We ran r2SCAN+rVV10 on rhombohedral PuCl$_6$ [R-3, No. 148] and found that its calculated band-gap energy is 0.63 eV.
We ran HSE on triclinic Ru$_2$Bi$_4$O$_{11}$ [P-1, No. 2] and found that its calculated band-gap energy is 1.35 eV.